Simulation summary

According to DFT-HSE06, hexagonal gallium monoselenide (GaSe) [P6_3mc, #186] has a calculated electronic band gap of a single layer of 2.98 eV. According to r2SCAN with HSE06 band edges, the point defect Si_Ga in tetragonal MgGa2SiAs4 [I-42m, #121] (Δμ at the growth limit of lowest defect ΔH_f) has an E_f(q = +1, E_F = E_VBM) of -0.42 eV, an E_f(q = 0, E_F = E_VBM) of 1.12 eV and an E_f(q = -1, E_F = E_VBM) of 3.06 eV.